## gaseous B(SiCl3)Cl2, name: dichloro(trichlorosilyl)borane
ωB97M-V//ωB97X-D3(BJ) results
remark: not checked against measurements
vertical ionization energy: 10.71 eV
IE_ad: 9.92 eV
EA (vertical): 1.00 eV
electron affinity (adiabatic): 1.55 eV
negative-ion vertical detachment energy: 2.01 eV

## gaseous MeNH2, name: methylamine
PBE0-D3(BJ)//ωB97X-D3(BJ) results
vertical ionization energy: 9.53 eV
IE_ad: 8.78 eV

## gaseous AsH2(SH), name: (sulfanyl)arsine
ωB97M-V//ωB97X-D3(BJ) results
remark: not checked against measurements
vertical ionization energy: 9.68 eV
IE_ad: 9.13 eV
electron affinity (adiabatic): 0.29 eV
negative-ion vertical detachment energy: 1.49 eV

## gaseous CuClBr, name: bromochlorocopper
r2SCAN-D4//ωB97X-D3(BJ) results
vertical ionization energy: 10.23 eV

## gaseous RuCl3(OH), name: trichloro(hydroxo)ruthenium
CCSD(T)//ωB97X-D3(BJ) results
remark: not checked against measurements
vertical ionization energy: 9.46 eV
IE_ad: 9.43 eV
EA (vertical): 2.58 eV
electron affinity (adiabatic): 3.96 eV
negative-ion vertical detachment energy: 4.45 eV

## gaseous Mo(NtBu)(OH)2, name: (tert-butylimido)dihydroxomolybdenum
ωB97M-V//ωB97X-D3(BJ) results
remark: not checked against measurements; a ground state's spin is unsure
vertical ionization energy: 6.93 eV
IE_ad: 6.80 eV
EA (vertical): 0.23 eV
electron affinity (adiabatic): 0.92 eV

## gaseous Y(NH2)3, name: triamidoyttrium
B2GP-PLYP-D3(BJ)//ωB97X-D3(BJ) results
remark: not checked against measurements
vertical ionization energy: 8.48 eV
IE_ad: 8.05 eV
electron affinity (adiabatic): 0.24 eV
negative-ion vertical detachment energy: 0.51 eV

## gaseous Ti(SiCl3)Cl3, name: trichloro(trichlorosilyl)titanium
PBE0-D3(BJ)//ωB97X-D3(BJ) results
remark: not checked against measurements
vertical ionization energy: 9.66 eV
adiabatic ionization energy (rearranged cation): 7.56 eV
EA (vertical): 2.61 eV
electron affinity (adiabatic): 3.25 eV
negative-ion vertical detachment energy: 3.66 eV

## gaseous MoOCl(NMe2), name: chloro(dimethylamido)oxomolybdenum
r2SCAN-D4//ωB97X-D3(BJ) results
remark: not checked against measurements; a ground state's spin is unsure
vertical ionization energy: 7.52 eV
IE_ad: 7.18 eV
EA (vertical): 0.99 eV
electron affinity (adiabatic): 1.20 eV

## gaseous GeH2(NHMe2), name: (dimethylamine)dihydridogermanium
B2GP-PLYP-D3(BJ)//ωB97X-D3(BJ) results
remark: not checked against measurements
vertical ionization energy: 7.65 eV
IE_ad: 6.98 eV
adiabatic EA (anion relaxes to weakly associated fragments): 0.09 eV
vertical detachment energy (VDE) of the anion as a loosely bound fragment complex: 1.31 eV

## gaseous ClF, name: chlorine monofluoride
PBE0-D3(BJ)//ωB97X-D3(BJ) results
remark: not checked against measurements
vertical ionization energy: 12.60 eV
IE_ad: 12.44 eV
EA (vertical): 0.54 eV
electron affinity (adiabatic): 2.49 eV
negative-ion vertical detachment energy: 4.38 eV

## gaseous CH2=C=O, name: ketene
PBE0-D3(BJ)//ωB97X-D3(BJ) results
vertical ionization energy: 9.71 eV
IE_ad: 9.53 eV